Simulation summary

[HSE03] Ti3Cu2 (space group I4/mmm), at 4 GPa: density of states within about 0.2 eV of the Fermi energy = 0.822 states/eV per atom
[PBEsol] HfHgSe2 (space group R-3m), on the lattice of HfHgS2: density of states within about 0.2 eV of the Fermi energy = 0.176 states/eV per atom, Fermi-surface average of vF = 3.688 10⁵ m/s